{"formula": "tetragonal Cu1 Ni1 Pt1 W1", "sg": "No. 119", "xc": "r2SCAN meta-GGA", "E_form [eV per atom]": 0.00}
{"formula": "orthorhombic In1 N6 Sc4 Y1", "sg": "No. 47", "xc": "r2SCAN meta-GGA", "E_form [eV per atom]": -1.73}
{"formula": "PdAlTe4", "sg": "C2/m", "xc": "OFR2", "remark": "doubtful: it includes the strain energy of another functional's geometry", "E_form [eV per atom]": -0.33}
{"formula": "orthorhombic ordered Mg0.25Cd0.75S0.5Se0.5", "sg": "No. 42", "xc": "DFT-LDA", "remark": "doubtful: it includes the strain energy of another functional's geometry", "E_form [eV per atom]": -0.78}
{"formula": "triclinic ordered Ba0.5Sr0.5PbBr4", "sg": "No. 2", "xc": "vdW-DF2", "E_form [eV per atom]": -1.87}
{"formula": "trigonal Al1 N6 W5", "sg": "No. 156", "xc": "DFT (PBEsol)", "E_form [eV per atom]": -0.38}
{"formula": "orthorhombic Ag1 Mo4 Pt3", "sg": "No. 35", "xc": "r2SCAN+rVV10", "remark": "doubtful: it includes the strain energy of another functional's geometry", "E_form [eV per atom]": -0.11}
{"formula": "Ag2CdSiS3Se", "sg": "Cm", "xc": "LAK", "remark": "doubtful: it includes the strain energy of another functional's geometry", "E_form [eV per atom]": -0.61}
{"formula": "orthorhombic B4 Mo1 Ta2", "sg": "No. 71", "xc": "DFT (PBEsol)", "E_form [eV per atom]": -0.66}
{"formula": "tetragonal Mo3 Nb4 Ti1", "sg": "No. 123", "xc": "HSE06 hybrid DFT", "remark": "doubtful: it includes the strain energy of another functional's geometry", "E_form [eV per atom]": -0.07}
{"formula": "ReSTe", "sg": "F-43m", "xc": "r2SCAN meta-GGA", "E_form [eV per atom]": -0.46}
{"formula": "Mg2HgZnTe4", "sg": "P-4m2", "xc": "DFT (PBEsol)", "E_form [eV per atom]": -0.53}